First-principles data

InSc$_{2}$N$_{3}$ (C2/m, monoclinic) was studied in LDA (remark: doubtful: it includes the strain energy of another functional's geometry), where its formation enthalpy equals -1.52 eV/atom.
Within MACE-MPA-0 (machine-learned potential), GaAl$_{2}$ScO$_{6}$ (R3, rhombohedral) is found to have a formation enthalpy of -2.97 eV/atom.
barium nickel tungstate (Ba$_{2}$NiWO$_{6}$) (Fm$\bar{3}$m, cubic) was studied in r2SCAN (remark: doubtful: it includes the strain energy of another functional's geometry), where its formation enthalpy equals -2.63 eV/atom.
Within RPBE, Mn4GeS8 (F-43m) (remark: doubtful: it includes the strain energy of another functional's geometry) is found to have a formation enthalpy of -0.39 eV/atom.
Within r2SCAN+rVV10, MoW$_{2}$Te$_{6}$ (P3m1, trigonal) is found to have a formation enthalpy of -0.15 eV/atom.
When NbB2 (P6/mmm) is measured, the formation enthalpy is -251 kJ/mol (298 K). Within PET-OMat-S (machine-learned potential), hexagonal niobium diboride is found to have a formation enthalpy of -0.69 eV/atom.
HfMg$_{4}$SiO$_{8}$ (C2/m, monoclinic) was studied in PBE, where its formation enthalpy equals -2.83 eV/atom.
tetragonal RuNb was studied in PBE, where its formation enthalpy equals -0.19 eV/atom.